| formula | space group | case | theory | result |
|---|---|---|---|---|
| Ca2SnTe3 | P-3m1 | - | GGA-PBEsol | hole conductivity effective mass (directional harmonic mean) 0.306 m₀; isotropic shear modulus μ (Hill approximation) 24.95 GPa; VRH-averaged elastic modulus E 62.52 GPa; elastic stiffness coefficient c11 72.10 GPa; elastic stiffness coefficient c12 20.92 GPa |
| Sn2O3 | P21/c | -1.5% biaxial strain in the (001) plane | RS-DDH | calculated Eg 2.32 eV |
| BrH phase III | - | - | optB86b-vdW | frequency of the lowest Γ-point optical mode (negative values denote imaginary frequencies) 46.40 cm-1 |
| BY5 | R-3m, rhombohedral | - | r²SCAN | E_f 0.03 eV per atom |